Calculated properties

phonons at Γ and the response to a field (r2SCAN) run on CuAu-ordered InAgS₂ finished: low-frequency dielectric constant used as input to AMSET = 9.8, effective polar phonon frequency in energy units = 34 meV
phonons at Γ and the response to a field (r2SCAN+rVV10) run on SnAlGaTe (Cc) finished: low-frequency dielectric constant used as input to AMSET = 15.5, effective polar phonon frequency in energy units = 22 meV
phonons at Γ and the response to a field (r2SCAN) run on Zn₂GeSiAs₄ (I4̄) finished: low-frequency dielectric constant used as input to AMSET = 13.7, effective polar phonon frequency in energy units = 33 meV
phonons at Γ and the response to a field (r2SCAN+rVV10) run on AsSe₂ (P2₁), temperature: 600, carriers: holes, doping: 19 finished: low-frequency dielectric constant used as input to AMSET = 14.2, effective polar phonon frequency in energy units = 16 meV